First-principles data

Formula	Symmetry	Case	Theory	Remark	Result
hydroxylated m-HfO₂(1̄11) with terminal and bridging OH coverages of 2.3 and 2.3 nm⁻²	-	C atom (bonded to H, 2 C and Ru; one of 5 alike) of intact adsorbed RuCpEt(CO)2, at a coverage of 0.76/nm²	PBEsol ΔSCF on r²SCAN+rVV10 geometries	not checked against measurements	core-level C 1s binding-energy shift (relative to C bonded to H, 2 C and Ru in gaseous RuCpEt(CO)2) -0.33 eV
cubic iridium	#225	[11̄0]-oriented step edge on the (110) face, non-reconstructed (7 7 1̄) vicinal slab, 1 ML step height, 13.4 Å terrace width	RPBE on rescaled PBEsol geometries	rough, as it depends on the slab's thickness; such dipoles came out smaller than the few measured ones	step dipole per period along the edge (positive values lower the work function) -0.061 D
hydroxylated β-Ga₂O₃(010) (5.8 terminal OH/nm², 5.8 bridging OH/nm²)	-	C atom (in C4H10GaO; bonded to 3 H and C; one of 2 alike) of the adsorbed product of the step O-GaEt2* + N2O → O-GaEt(OEt)* + N2 (earlier: GaEt3 binds at O-H and loses Et as C2H6), at a coverage of 0.73/nm²	r²SCAN ΔSCF on r²SCAN+rVV10 geometries	not checked against measurements; the product may have lower forms	C 1s binding energy shift relative to C bonded to 3 H and C in gas-phase GaEt3 -0.24 eV; initial-state part of the C 1s shift (relative to C bonded to 3 H and C in gaseous GaEt3) 0.72 eV; screening contribution to the C 1s CLS vs. C bonded to 3 H and C in gas-phase triethylgallium -0.96 eV
α-alumina	-	complex formed by Cl at the O position and F at the O position (Cl_O–F_O), lowest-energy structure taken separately for each charge	HSE06	its two charges lie on unlike sites or axes; not checked against measurements	ε(0/-2) − E_VBM at ΔV/V = -1.5% (hydrostatic) 7.723 eV; ε(0/-2) − E_VBM at ΔV/V = +1.5% (hydrostatic) 7.499 eV; (0/-2) charge transition level above the VBM at -2% biaxial strain in the (001) plane 7.808 eV; (0/-2) charge transition level above the VBM at +2% biaxial strain in the (001) plane 7.130 eV; (0/-2) charge transition level above the VBM at -1% strain under uniaxial stress along [100], most favorable defect orientation 7.615 eV; (0/-2) charge transition level above the VBM at +1% strain under uniaxial stress along [100], most favorable defect orientation 7.510 eV
Ge(100)-2×1 with each dimer capped by one OH and one H and all OH aligned along one side of the row	-	etch step (*Ge)2(*GeH)Ge(OH) + HF(g) + HF(g) → (*Ge)2(*GeH)GeF + HF(g) + H2O(g) (HF replacing OH, with a second HF as the proton's relay), the Ge whose 1.80 Å bond is severed, initially bonded to O (1.80 Å) and Ge (2.44, 2.45, 2.52 Å), simulation cell of 1.28 nm²	HSE06-D3(BJ)//r²SCAN+rVV10 with a ωB97M-V cluster correction	r2SCAN+rVV10 missed its lab check on barriers	E_a (from the adsorbed state) 0.66 eV; transition-state energy relative to the separated reactants -0.87 eV; backward activation energy E_a,b (adsorbed products as reference) 0.34 eV; overall E_a (max. rise from any state to a later one, incl. desorption) 1.27 eV
aqueous conversion of [Mo(C6H6O7)(OH)2(H2O)] (distorted octahedral, triplet, ligand bound by 1 alcohol OH and 2 carboxyl O, protonated at carboxyl O and coordinated alcohol O) to [MoO(C6H6O7)(H2O)2] (octahedral, singlet, ligand bound by 1 alcohol O and 2 carboxyl O, protonated at carboxyl O ×2)	-	balanced by liquid water; ligand, in any protonation state: citrate	LC-ωPBE-D3(BJ)/SMD//B3LYP-D4 with no outer waters	not checked against measurements	standard Gibbs free energy change at 25 °C 20.6 kJ/mol
substrate-free ZrO₂ film with a thickness of 6 cation layers, cut parallel to the (001) plane of the polar Pca21 crystal	-	polar axis along c, 1×2 cell of 53 Å² with 2 Ga on Zr sites in the middle layers, 1 O vacancy, and 2 each of OH⁻ added on the positive face and H⁺ on the negative face	r²SCAN+rVV10	not checked against measurements; the doped film is only metastable; sensitive to the arrangement of H; the k-mesh can miss a band edge	ionization potential of the positively poled surface 6.06 eV; ionization energy (IE) at the face with negative polarization charge 5.99 eV; E_ea (positively polarised face) 2.65 eV; EA of the negatively polarized surface 2.58 eV; calculated band-gap energy (counting any surface states) 3.41 eV
single Ni adatom on 2% biaxially tensile-strained freestanding monolayer 2H-MoS₂	-	-	rev-vdW-DF2	not checked against measurements	binding energy of the free neutral atom to the sheet (positive if bound) 3.50 eV